Calculated properties

crystal, space group, case, functional, result
D022 Pd3Ta, -, "zinc-for-palladium substitution (site 1 of 2), 1 of 27 replaced", r2SCAN, "cell parameter a 3.899 Å; c-axis length 7.979 Å; ⟨d_NN⟩ (dopant site, 12-fold coordination) 2.773 Å; ΔV/V (per-atom volumes) -0.116 %"
Al2Ga3N4P, Cm, "tin-for-gallium substitution (next to 4 N), 1 of 9 replaced", r2SCAN, "cell parameter a 5.708 Å; length of lattice vector b 3.295 Å; c-axis length 13.76 Å; ⟨d_NN⟩ (dopant site, 4-fold coordination) 2.162 Å; ΔV/V (per-atom volumes) 2.473 %"
Al5Ga3P2As6, R3m, "magnesium-for-aluminum substitution (site 4 of 5), 1 of 15 replaced", r2SCAN, "cell parameter a 3.976 Å; c-axis length 78.34 Å; ⟨d_NN⟩ (dopant site, 4-fold coordination) 2.549 Å; ΔV/V (per-atom volumes) 0.608 %"
Al3V2, P4/m, "indium-for-aluminum substitution (next to 6 Al and 6 V), 1 of 18 replaced", r2SCAN, "cell parameter a 6.059 Å; c-axis length 3.942 Å; ⟨d_NN⟩ (dopant site, 12-fold coordination) 2.800 Å; ΔV/V (per-atom volumes) 1.553 %"
Co11Ir3, P-6m2, "gold-for-cobalt substitution (site 5 of 6), x_Au = 2.27%", PBEsol, "cell parameter a 2.576 Å; c-axis length 28.16 Å; ⟨d_NN⟩ (dopant site, 12-fold coordination) 2.561 Å; ΔV/V (per-atom volumes) 1.032 %"
AlTa2, I41/amd, "titanium-for-tantalum substitution (next to 6 Al and 6 Ta), 1 of 16 replaced", r2SCAN, "cell parameter a 3.969 Å; c-axis length 26.00 Å; ⟨d_NN⟩ (dopant site, 12-fold coordination) 2.888 Å; ΔV/V (per-atom volumes) -0.332 %"
corundum-type Ti2O3, R-3c, "copper-for-titanium substitution, 1 of 16 replaced", r2SCAN, "cell parameter a 5.081 Å; c-axis length 13.82 Å; ⟨d_NN⟩ (dopant site, 6-fold coordination) 2.233 Å; ΔV/V (per-atom volumes) -0.105 %"
Ca2SiS4, Fddd, "silver-for-calcium substitution, 1 of 8 replaced", r2SCAN, cell parameter a 7.446 Å; length of lattice vector b 12.00 Å; c-axis length 15.07 Å; ΔV/V (per-atom volumes) -0.701 %
NbIr, P4/mmm, "Zr substituting for Nb, 1 in 16", r2SCAN, "cell parameter a 2.874 Å; c-axis length 3.862 Å; ⟨d_NN⟩ (dopant site, 12-fold coordination) 2.877 Å; ΔV/V (per-atom volumes) 0.710 %"
zinc-blende InP, F-43m, "Y substituting for In, 1 in 16", r2SCAN, "cell parameter a 5.934 Å; ⟨d_NN⟩ (dopant site, 4-fold coordination) 2.692 Å; ΔV/V (per-atom volumes) 1.378 %"
NiIr2W3, Amm2, -, r2SCAN, cell parameter a 13.14 Å; length of lattice vector b 2.757 Å; c-axis length 4.788 Å; ρ_calc 19.04 g/cm^3; average nearest-neighbor distance 2.687 Å; average distance d_avg from W to the 12 nearest atoms 2.735 Å
CrP, -, "slab cut parallel to the (100) plane, with a thickness of about 9 Å", PBEsol, cell parameter a 3.009 Å; length of lattice vector b 10.51 Å; average nearest-neighbor distance 2.286 Å; geometric thickness (center to center of the outermost atoms) 7.749 Å
Al2Cu3Ag2, P3m1, -, r2SCAN, cell parameter a 2.791 Å; c-axis length 29.67 Å
NbAs2, C2/m, "cobalt-for-arsenic substitution (8-fold site), 1 of 24 replaced", r2SCAN, "cell parameter a 9.335 Å; length of lattice vector b 3.413 Å; c-axis length 7.837 Å; ⟨d_NN⟩ (dopant site, 8-fold coordination) 2.747 Å; ΔV/V (per-atom volumes) -0.583 %"
PdFeYSi2, I-4m2, -, PBEsol, cell parameter a 3.949 Å; c-axis length 9.899 Å; ρ_calc 6.612 g/cm^3; average nearest-neighbor distance 2.485 Å; minimum distance between any two atoms 2.345 Å
AuScBaTe3, Cmcm, -, r2SCAN, cell parameter a 4.398 Å; length of lattice vector b 14.89 Å; c-axis length 11.26 Å